DFT results

Q: What does HSE06 hybrid DFT give for substitutional Sb paired with an interstitial N atom in Si (charge +1, spin 1/2, about Cs symmetry, nucleus: Si with 4 Si at 2.36 to 2.37 Å, 9.54 Å from the atom with the most spin) (remark: sensitive to the k-mesh)?
A: The Voronoi spin population of the atom is 0.011 electrons, the integrated s spin density inside the atomic PAW sphere is 0.001 electrons and the spin-up minus spin-down p occupation in the atom's PAW sphere is 0.003 electrons.